DFT results

Crystal; Symmetry; System; observed; Theory; Result
monoclinic CoNiAl; No. 8; -1% (001) biaxial strain; -; DFT-PBE; "longest distance from Co to its first shell of neighbours 3.115 Å; strain normal to the (001) plane 1.055 %"
β-tridymite SiO2; -; pressure: 6 GPa; SiO2 (amorphous): electron mass = 0.5 m_e (film, tunnelling effective mass, thermally grown thin oxide, Fowler-Nordheim tunnelling); DFT-r2SCAN; mean electron effective mass 0.62 electron masses